Computed values

Crystal & Symmetry & observed & Method & Result \\
\hline
Nb17O44Sm & I-4 & - & r²SCAN & clamped-ion dielectric permittivity ε(∞) 5.20; frequency of the lowest-lying optical mode -60 cm^-1; maximum zone-center phonon frequency with LO-TO splitting 1001 cm^-1; largest principal value of Z*(Nb) 8.92 e; refractive index for light polarised along the slowest principal axis 2.28 \\
TlSeCN & P4/nmm & - & r²SCAN & clamped-ion dielectric permittivity ε(∞) 4.81 \\
B3F12K2Na & P213 & - & r²SCAN & clamped-ion dielectric permittivity ε(∞) 1.68 \\
Li3AlF6 & R3 & - & r²SCAN & clamped-ion dielectric permittivity ε(∞) 1.95; lowest Γ-point optical vibrational wavenumber 165 cm^-1; maximum zone-center phonon frequency with LO-TO splitting 729 cm^-1 \\
FLi & P42/mnm & FLi (Fm-3m): electronic permittivity = 1.93 (290 K) & r²SCAN & clamped-ion dielectric permittivity ε(∞) 1.80 \\
BeF3Rb & Pm-3m & - & HSE & clamped-ion dielectric permittivity ε(∞) 2.37; lowest Γ-point optical vibrational wavenumber -476 cm^-1; maximum zone-center phonon frequency with LO-TO splitting 545 cm^-1 \\
Br6Pb2Sn & I4/mmm & - & r²SCAN & clamped-ion dielectric permittivity ε(∞) 5.37 \\
BeBiF7Hg2 & P1 & - & HSE & clamped-ion dielectric permittivity ε(∞) 2.93; lowest Γ-point optical vibrational wavenumber 32 cm^-1; maximum zone-center phonon frequency with LO-TO splitting 867 cm^-1 \\